First-principles data

a-SiCN:H with 21 at.% H (modeled as Si₄₆N₃₂C₂₆H₂₈), one Kr atom, at one cell's bottleneck, in a ring of 10 Si, 7 C and 3 N atoms, centred 1.73 Å from the nearest atom of the undisturbed glass, closest contact Kr to H 2.34 Å by transition-state theory on r²SCAN+rVV10 (remark: not checked against measurements; the glass is a bond-switching model; uncertain by an order of magnitude or more; a real film may be far more permeable) => log10 permeability coefficient (mol m⁻¹ s⁻¹ Pa⁻¹) for that cell at 25 °C, dilute gas -33.6, log10 permeability coefficient (mol m⁻¹ s⁻¹ Pa⁻¹) for that cell at 200 °C, dilute gas -26.4, log10 permeability coefficient (mol m⁻¹ s⁻¹ Pa⁻¹) for that cell at 400 °C, dilute gas -22.7